Calculated properties

N dangling bond backed by three Ga, with the N replaced by O, near the Si3N4/polar GaN interfaces, 1.0 Å into the GaN from interface 2, the N face, (000-1), of GaN against Si3N4
functional: hybrid DFT (HSE06)
remark: one site in one model; not checked against measurements
reaction energy for passivation exchanging atoms with gas-phase O2 and N2, Fermi level at mid-gap of GaN, exothermic negative: -4.13 eV

O_N substitutional at an N dangling-bond site with two Si and one Al neighbour, near a Si3N4/polar-face Al0.25Ga0.75N interface, 1.1 Å into the amorphous Si3N4 from interface 1, the metal face, (0001), of Al0.25Ga0.75N against Si3N4
functional: HISS
remark: one site in one model; not checked against measurements
reaction energy for passivation exchanging atoms with gas-phase O2 and N2, Fermi level at mid-gap of Al0.25Ga0.75N, exothermic negative: -3.56 eV